Calculated properties

Calculations on a single Ru adatom on α-cristobalite SiO2(101) with 4.9 single silanols per nm² (prior to any reaction with the substrate) with DFT-PBEsol (remark: the same calculation in r2SCAN+rVV10 missed its lab check; may include a change of the surface itself; rests on an intact structure that is metastable against reacting with the surface) yield an energy required to remove the adatom from the surface to vacuum as a free atom of 1.25 eV. With r²SCAN+rVV10, we obtain for a single Ir adatom on TiN(111), with a full layer of O in the places of the next N, and H on one O in three (prior to any reaction with the substrate) (remark: this method missed its lab check; rests on an intact structure that is metastable against reacting with the surface; an idealized termination) an energy required to remove the adatom from the surface to vacuum as a free atom of 1.37 eV. With DFT-PBEsol, we obtain for an individual ruthenium atom on otherwise adsorbate-free silicon (100) with rows of buckled dimers forming a p(2×2) structure (including reactions with the surface) (remark: the same calculation in r2SCAN+rVV10 missed its lab check; it reacts with the surface, and a lower structure may well be missing) an energy required to remove the adatom from the surface to vacuum as a free atom of 6.11 eV.